## LiTl2O2F3 in P-3m1
r²SCAN+rVV10 results
enthalpy of formation: -1.56 eV/atom

## CuMnO4Zn in No. 74
r²SCAN+U results
calculated energy gap: 0.29 eV

## BaF6Pt in No. 148
HSEsol results
calculated energy gap: 5.03 eV

## Pd3In2 in Pnma
r2SCAN meta-GGA results
volume per atom: 18.2 Å³ per atom

## BeSiP2 in I-42d
r²SCAN+rVV10 results
volume per atom: 16.6 Å³ per atom

## CoCrLa2O6 in No. 14
r²SCAN+U results
net magnetization: 0.30 μB/atom

## Cr2FO3 in No. 26
PBE+U results
volume per atom: 11.2 Å³ per atom

## CrCsF7Fe in No. 4
r²SCAN+U results
remark: the magnetic order is undecided
highest magnetic moment on any atom: 4.05 μB
magnetic polarization J: 0.16 T
energy change from FM to the most stable non-FM ordering: -11 meV per magnetic atom